First-principles data

According to HSE06+BSE, Na2Al2SeS3 (P1) has a BSE refractive index at 589 nm of 2.246.

According to HSE06+BSE, Mg2GeSiN4 (I-4) has a BSE refractive index at 589 nm of 2.242.

At the G0W0+BSE level, rutile GeO2 (+2% strain along [001], no Poisson relaxation) shows a BSE refractive index at 589 nm of 1.965. Experiment gives unstrained GeO2 (tetragonal, rutile, P42/mnm) a refractive index of 2.05.

At the G0W0+BSE level, CsRbLi4Cl6 (C2/m) shows a BSE refractive index at 589 nm of 1.696.